First-principles data

At the HSE06 hybrid DFT level, the V5Cr4Ni (1 0 1) surface in P4/mmm (film thickness 8.5 Å) (remark: doubtful: it includes the strain energy of another functional's geometry) shows a surface energy of 3.15 J/m2.

At the DFT-LDA level, a neutral Sr interstitial in SrCaTi2N4 in P4mm (32-atom cell) shows a largest spin moment on one atom of 0.000 μB.

At the r2SCAN meta-GGA level, a sheet of RhSbSe4 in C2/m (1 layer) (remark: doubtful: it includes the strain energy of another functional's geometry) shows a formation energy of -0.38 eV/atom.

According to PET-OMat-S (machine-learned potential), SrMg2PtSi in I4mm has a formation energy of -0.60 eV/atom.

According to BEEF-vdW, a neutral Sr vacancy in Sr3Ni4Ge4 in I-43m (33-atom cell, from the pure elements) (remark: doubtful: it includes the strain energy of another functional's geometry) has a formation energy of 1.65 eV.

According to HSE06 hybrid DFT, Cd at the Al position (Cd_Al) in Ti3AlB4 in Pmmm (1 in every 4 substituted) has a density of states within about 0.4 eV of the Fermi level of 0.252 states/eV per atom.

According to HLE16, the RbGeSbBr6 (11-20) surface in P312 (film thickness 10.8 Å) has an electron affinity of 5.33 eV.

At the r2SCAN meta-GGA level, Ta at the vanadium position (Ta_V) in Ag3VTe4 in Pmn21 (1 in every 4 substituted) shows a substitution energy of -0.07 eV.

At the r2SCAN meta-GGA level, the Sr3BiS4 (1 0 0) surface in I4/mmm (film thickness 9.0 Å) (remark: doubtful) shows a work function of 2.59 eV.

According to HSE06 hybrid DFT, InAl2C in P63/mmc has a theoretical band gap of 0.00 eV.

At the PBEsol+DMFT level, Mg14MnGa in P-6m2 shows a largest lasting moment of a d shell in the paramagnet of 3.503 μB and a largest instantaneous moment of a d shell of 3.599 μB.

According to r2SCAN+rVV10, As at the O position (As_O) (4-fold site) in Ba2LaTaO6 in C2/m (1 in every 24 substituted) has a net spin moment of the cell of 1 μB and a largest spin moment on one atom of 0.413 μB.

At the r2SCAN meta-GGA level, KGeF3 in P21/m (remark: doubtful) shows a hole mass (harmonic mean over directions) of 3.316 m_e.

According to optB86b-vdW, a (0001) film of V2Ru (about 13 Å thick ({111} on the underlying cubic axes)) has a work function of 4.14 eV.

At the HSE06 hybrid DFT level, a (110)-cut slab of MgCo3Al2 (~8 Å thick, outermost Al replaced by In) shows a net magnetic moment of 0.76 μB/atom.

According to DFT-LDA, the AgCuAu2Sn2 (0 1 0) surface in Cmme (film thickness 13.3 Å) (remark: doubtful: it includes the strain energy of another functional's geometry) has a surface energy of 1.03 J/m2.

According to r2SCAN+D3(BJ), HgZn3Te4 in Cm has a hole mass (harmonic mean over directions) of 0.193 m_e.

According to r2SCAN+D3(BJ)-ATM, Au substituting for Mg (site 2 of 2) in Mg3Zn5O8 in Fmm2 (1 in 6) has a net spin moment of the cell of 1 μB and a largest spin moment on one atom of 0.453 μB.

According to r2SCAN meta-GGA, Si at the N position (Si_N) in ADP (H6PNO4) in I-42d (1 in every 4 substituted) has a mean distance from the doped site to its 4 nearest neighbours of 1.474 Å and a change in volume per atom of 13.06 %.

At the r2SCAN meta-GGA level, the Y2Co3Ge (10-10) surface in P63/mmc (film thickness 13.4 Å) shows a density of states within about 0.2 eV of the Fermi level of 0.621 states/eV per atom, a spin polarisation near the Fermi level of -24.75 % and a largest spin moment on one atom of 1.823 μB.

At the PET-OMAD-S+D3(BJ) (machine-learned potential) level, AlInSi2S6 in P312 shows a volume of 19.3 Å³/atom.

According to r2SCAN meta-GGA, SrV3O7 in Pmmn has a theoretical gap between filled and empty levels of 1.412 eV.

At the PBEsol+DMFT level, Pd at the Ta position (Pd_Ta) in γ′-TaCo3 (1 in every 8 substituted) shows a largest lasting moment of a d shell in the paramagnet of 0.333 μB and a largest instantaneous moment of a d shell of 1.474 μB.

At the OFR2 level, Mg3CdB8 in P6/mmm shows a formation energy of 0.00 eV/atom.